DFT results

* CsGaTe2 (Ama2): HSE06 hybrid DFT mean electron effective mass 0.73 m_e
* CuZnHgBSe4 (I-4), +0.5% uniaxial strain along [100]: DFT (PBEsol) (remark: doubtful: the gap is so narrow that the bands may be inverted) mean electron effective mass 0.05 m_e
* AgF$_6$Rb (R-3, rhombohedral): DFT (PBEsol) (remark: doubtful: two programs disagree under PBEsol) mean electron effective mass 4.91 m_e
* PF3 (Ama2), +1.5% biaxial strain in the (100) plane, other dimensions held: rev-vdW-DF2 mean electron effective mass 2.09 m_e
* Al$_4$AsGaSb$_4$ (Imm2, orthorhombic), at 1 GPa: r2SCAN meta-GGA mean electron effective mass 0.14 m_e
* Au$_3$NaTe$_4$Zr (P-42m, tetragonal), -2.4% biaxial strain in the (100) plane: r2SCAN+SOC (remark: doubtful) mean electron effective mass 0.57 m_e
* AgCuN$_6$Si$_4$ (P-6m2, hexagonal): r2SCAN+rVV10 mean electron effective mass 0.45 m_e
* C$_{15}$H$_7$Cl$_2$N$_4$O$_2$ (P2$_1$/c, monoclinic), at 0.5 GPa: HSE12s mean electron effective mass 0.85 m_e